Computed values

distrontium iridium tetroxide (I4/mmm); DFT (LDA); density of electronic states g(E) within roughly 0.2 eV on either side of the Fermi level 0.530 states/eV per atom
ordered Ge₀.₅Si₃.₅C (Imm2), applied [010]–[001] shear of +0.75%; DFT-PBEsol; density of electronic states g(E) within roughly 0.2 eV on either side of the Fermi level 0.093 states/eV per atom; ΔE vs. the undeformed cell 0.277 meV atom⁻¹; shear stress σ_s 0.759 GPa
NbPt₂Al₃ (P4/mmm); rMS-RPBEl; density of electronic states g(E) within roughly 0.2 eV on either side of the Fermi level 0.420 states/eV per atom
TiSe2 (R-3m); r2SCAN+D3(BJ); density of electronic states g(E) within roughly 0.2 eV on either side of the Fermi level 0.220 states/eV per atom; average Fermi velocity 3.570 10⁵ m/s; G_Hill 18.24 GPa; Young's modulus (Voigt–Reuss–Hill average) 46.92 GPa; C11 115.1 GPa; C12 26.25 GPa
FeBr₄ (I-42m); PBEsol+SOC; density of electronic states g(E) within roughly 0.2 eV on either side of the Fermi level 0.808 states/eV per atom; maximum local spin moment 3.199 μ_B; maximum absolute local orbital moment 0.140 μ_B
Sc₄PtInAlGa (R3m); DFT (LDA); density of electronic states g(E) within roughly 0.2 eV on either side of the Fermi level 0.597 states/eV per atom
Co3FeNi4 (Cm); HISS; density of electronic states g(E) within roughly 0.2 eV on either side of the Fermi level 0.251 states/eV per atom; spin polarization P close to the Fermi level -25.73 %; maximum local spin moment 3.279 μ_B
BaNbF₆ (Fm-3m); rSCAN (remark: doubtful: the average over energy may be far from the value at the Fermi level itself, and can even change the other way); density of electronic states g(E) within roughly 0.2 eV on either side of the Fermi level 1.846 states/eV per atom
Zr₄TiC₄ (I4/m); DFT (r2SCAN); density of electronic states g(E) within roughly 0.2 eV on either side of the Fermi level 0.284 states/eV per atom
Ti₄PdCu (P4/mmm); DFT-PBEsol; density of electronic states g(E) within roughly 0.2 eV on either side of the Fermi level 0.557 states/eV per atom; G_Hill 57.91 GPa; Young's modulus (Voigt–Reuss–Hill average) 153.5 GPa; C11 237.7 GPa; C12 68.91 GPa; C13 132.5 GPa
RuIr₆Ag₃ (P3m1); hybrid DFT (HSE06); density of electronic states g(E) within roughly 0.2 eV on either side of the Fermi level 0.618 states/eV per atom
Fe7Ni2 (P-3m1), +1.2% biaxial strain in the (0001) plane; DFT (r2SCAN); density of electronic states g(E) within roughly 0.2 eV on either side of the Fermi level 0.612 states/eV per atom; spin polarization P close to the Fermi level -54.26 %; maximum local spin moment 3.040 μ_B; element-resolved orbital moment for the most magnetic element 0.049 μ_B; ΔE vs. the undeformed cell 3.936 meV atom⁻¹; mean in-plane normal stress in the tension-positive convention 4.509 GPa
CaInSn (P6₃/mmc), P = 2 GPa; OFR2; density of electronic states g(E) within roughly 0.2 eV on either side of the Fermi level 0.329 states/eV per atom
Ru₃Ga (Pm-3m), lattice parameters set to Fe₃Ga values; revTPSS; density of electronic states g(E) within roughly 0.2 eV on either side of the Fermi level 1.119 states/eV per atom; average Fermi velocity 3.407 10⁵ m/s
FeCoSi (P3m1); WC; density of electronic states g(E) within roughly 0.2 eV on either side of the Fermi level 0.678 states/eV per atom; spin polarization P close to the Fermi level -21.60 %; maximum local spin moment 2.564 μ_B
Ca₂ZrSnPN₃ (Pm); DFT (r2SCAN); density of electronic states g(E) within roughly 0.2 eV on either side of the Fermi level 0.027 states/eV per atom
Ba2IrRhSb2F2 (P-4m2); vdW-DF3-opt2; density of electronic states g(E) within roughly 0.2 eV on either side of the Fermi level 0.554 states/eV per atom
RhCo₂Ni₂Al₅ (P4/mmm); hybrid DFT (HSE06); density of electronic states g(E) within roughly 0.2 eV on either side of the Fermi level 0.211 states/eV per atom; G_Hill 121.0 GPa; Young's modulus (Voigt–Reuss–Hill average) 299.9 GPa; C11 330.7 GPa; C12 118.5 GPa; C13 130.1 GPa
1T-NbSe2 (P-3m1), +2.4% uniaxial strain along [1-100], other dimensions held; rVV10; density of electronic states g(E) within roughly 0.2 eV on either side of the Fermi level 0.683 states/eV per atom; average Fermi velocity 4.008 10⁵ m/s; ΔE vs. the undeformed cell 4.675 meV atom⁻¹; uniaxial stress σ (positive in tension) 2.616 GPa
YTiGe (P4/nmm); AM05; density of electronic states g(E) within roughly 0.2 eV on either side of the Fermi level 1.061 states/eV per atom
V₅Pd (C2/m), -2.25% biaxial (001) strain at constant perpendicular cell length; optPBE-vdW; density of electronic states g(E) within roughly 0.2 eV on either side of the Fermi level 0.908 states/eV per atom
trizinc dinitride (Fmmm), -3.6% strain along the [001] axis, no transverse cell relaxation; DFT-PBEsol (remark: doubtful: it relaxed to a cell whose proportions differ from the given one's by over 8%); density of electronic states g(E) within roughly 0.2 eV on either side of the Fermi level 0.079 states/eV per atom; ΔE vs. the undeformed cell 16.38 meV atom⁻¹; uniaxial stress σ (positive in tension) -13.01 GPa
TiAl3-type Pd₃In, under uniaxial strain of +3% in the [100] direction; DFT (r2SCAN); density of electronic states g(E) within roughly 0.2 eV on either side of the Fermi level 0.355 states/eV per atom; average Fermi velocity 7.265 10⁵ m/s; ΔE vs. the undeformed cell 4.024 meV atom⁻¹; uniaxial stress σ (positive in tension) 2.802 GPa
Y₄Hf₃ (I4/mmm), ε_biax = +2% in the (001) plane; hybrid DFT (HSE06) (remark: doubtful: the average over energy may be far from the value at the Fermi level itself, and can even change the other way); density of electronic states g(E) within roughly 0.2 eV on either side of the Fermi level 1.132 states/eV per atom
NbPt₂S₄Te₂ (C2/m); DFT (LDA); density of electronic states g(E) within roughly 0.2 eV on either side of the Fermi level 0.588 states/eV per atom
V₃Si₄Ge₂ (C2); rSCAN; density of electronic states g(E) within roughly 0.2 eV on either side of the Fermi level 0.545 states/eV per atom
TbTeF (P4/nmm); DFT-PBEsol; density of electronic states g(E) within roughly 0.2 eV on either side of the Fermi level 2.462 states/eV per atom; spin polarization P close to the Fermi level -93.79 %; maximum local spin moment 5.708 μ_B
TiVB₂ (Pmc2₁), P = 15 GPa; DFT (LDA); density of electronic states g(E) within roughly 0.2 eV on either side of the Fermi level 0.415 states/eV per atom
aluminium, applied [001]–[110] shear of +2.25%; DFT (r2SCAN); density of electronic states g(E) within roughly 0.2 eV on either side of the Fermi level 0.349 states/eV per atom; average Fermi velocity 15.37 10⁵ m/s; ΔE vs. the undeformed cell 1.317 meV atom⁻¹; shear stress σ_s 1.249 GPa
RaCrS₂ (P4/nmm), +4.5% biaxial (001) strain at constant perpendicular cell length; DFT (LDA); density of electronic states g(E) within roughly 0.2 eV on either side of the Fermi level 0.208 states/eV per atom; spin polarization P close to the Fermi level 78.12 %; maximum local spin moment 3.251 μ_B; spin-orbit-induced magnetic anisotropy energy (positive for an easy axis) 0.107 meV atom⁻¹; volumetric magnetocrystalline anisotropy K_mc (positive for easy axis, negative for easy plane) 0.680 MJ/m³; element-resolved orbital moment for the most magnetic element -0.022 μ_B
Sn2Pb2HgTe5 (Cm); DFT (r2SCAN); density of electronic states g(E) within roughly 0.2 eV on either side of the Fermi level 0.073 states/eV per atom
Ti₂Cr (I4/mmm); DFT (r2SCAN); density of electronic states g(E) within roughly 0.2 eV on either side of the Fermi level 1.573 states/eV per atom; average Fermi velocity 2.550 10⁵ m/s